Computed values

According to r²SCAN+rVV10, a surface N atom (bonded to 3 Al, and to Al of the adsorbate; 0.1 Å above the adsorbate-free surface's top heavy atom) beside reacted AlMe2(OiPr) (split into C4H10AlO (on Al and N) and CH3 (on Al)) on bare AlN(10-10) (coverage 0.59 per nm²) (remark: other products may be lower) has a N-Al bond length (min) of 1.84 angstrom, a N-Al bond length (max) of 1.96 angstrom and a N–Al bond length to the adsorbate of 2.15 angstrom.